Simulation summary

| Formula | Space group | Method | Formation enthalpy [eV/atom] |
|---|---|---|---|
| Al4As3PO16 | I-4 | PBE | -2.09 |
| CuAgCo | No. 107 | MACE-MPA-0 (machine-learned potential) | 0.28 |